With hybrid DFT (HSE06), we obtain for orthorhombic MgLaNO in Pmc21 an energy of formation of -2.02 eV/atom.